Computed values

Task: estimate the r2SCAN result for Co2FeTi (Fm-3m, cubic).
Answer: net magnetic moment 1.4 μB per atom

Task: estimate the PBEsol result for NiLa2I (P63/mmc, hexagonal).
Answer: net magnetic moment 0.0 μB per atom

Q: What does r2SCAN+rVV10 give for Ga9Cd3Ag7Te20 (R3, rhombohedral)?
A: The net magnetic moment is 0.0 μB per atom.

Q: What does optB86b-vdW give for GeRuTe (Pmn21, orthorhombic)?
A: The net magnetic moment is 0.0 μB per atom.

Q: What does HSE06+D3 give for CuZnAuSiTe4 (I-4)?
A: The net magnetic moment is 0.0 μB per atom.

Q: What does r2SCAN give for BeB2CN4 (I-42m, tetragonal)?
A: The net magnetic moment is 0.0 μB per atom.

Q: What does r2SCAN give for Zn7Cu11Pd2 (P4/mmm, tetragonal)?
A: The net magnetic moment is 0.0 μB per atom.

Task: estimate the r2SCAN+rVV10 result for As2S (Cmcm, orthorhombic).
Answer: net magnetic moment 0.0 μB per atom

Q: What does r2SCAN give for AlAcN2 (P212121, orthorhombic)?
A: The net magnetic moment is 0.0 μB per atom.

Task: estimate the r2SCAN result for Ru2SiS4 (Fd-3m, cubic).
Answer: net magnetic moment 0.0 μB per atom

Task: estimate the r2SCAN result for Pt3CuBS5 (P2221, orthorhombic).
Answer: net magnetic moment 0.0 μB per atom

Task: estimate the rev-vdW-DF2 result for beta-SnSe (Cmcm).
Answer: net magnetic moment 0.0 μB per atom

Task: estimate the r2SCANh result for HgZn4Si5As10 (I-4).
Answer: net magnetic moment 0.0 μB per atom

Q: What does r2SCAN give for FeCoN2 (P-4m2, tetragonal)?
A: The net magnetic moment is 0.3 μB per atom.

Task: estimate the PBE0 result for TmBO3 (P-62c, hexagonal) (remark: 4f moments left out).
Answer: net magnetic moment 0.0 μB per atom

Q: What does r2SCAN give for Al3Ru6Fe2Li (Immm, orthorhombic)?
A: The net magnetic moment is 0.0 μB per atom.

Task: estimate the r2SCAN+rVV10 result for SnO (Pbca, orthorhombic).
Answer: net magnetic moment 0.0 μB per atom

Task: estimate the r2SCAN+rVV10 result for Tl2Pd3PtTe6 (P-3m1).
Answer: net magnetic moment 0.0 μB per atom

Q: What does HSE06+D3 give for ScSb3Te6 (C2/m, monoclinic)?
A: The net magnetic moment is 0.0 μB per atom.

Q: What does r2SCAN give for Ni4SrP12 (Im-3, cubic)?
A: The net magnetic moment is 0.0 μB per atom.

Q: What does r2SCAN+rVV10 give for RuTlI3 (Pnma, orthorhombic)?
A: The net magnetic moment is 0.0 μB per atom.

Q: What does r2SCAN give for IrRuMg2O6 (R3, rhombohedral)?
A: The net magnetic moment is 0.0 μB per atom.

Q: What does r2SCAN give for IrLaCa3 (Cmcm, orthorhombic)?
A: The net magnetic moment is 0.0 μB per atom.

Task: estimate the r2SCAN result for Re6Ba2S11 (R-3c, rhombohedral).
Answer: net magnetic moment 0.0 μB per atom

Q: What does r2SCAN+rVV10 give for Cs4CdTe3 (P213)?
A: The net magnetic moment is 0.0 μB per atom.

Q: What does r2SCAN give for Cs2GeH3 (P3m1, trigonal)?
A: The net magnetic moment is 0.0 μB per atom.

Task: estimate the r2SCAN result for Ga2PtPd (P-3m1, trigonal).
Answer: net magnetic moment 0.0 μB per atom

Q: What does r2SCAN give for ordered BeTe0.8S0.2 (I-4, tetragonal)?
A: The net magnetic moment is 0.0 μB per atom.

Q: What does rev-vdW-DF2 give for CdIn2GeAs4 (I-4)?
A: The net magnetic moment is 0.0 μB per atom.

Task: estimate the r2SCAN result for K4PdAu5 (C2/m).
Answer: net magnetic moment 0.0 μB per atom

Task: estimate the r2SCAN result for Sr2B3C12PN3 (P321, trigonal).
Answer: net magnetic moment 0.0 μB per atom

Task: estimate the r2SCAN+U result for Ba3Cu26O16 (C222).
Answer: net magnetic moment 0.0 μB per atom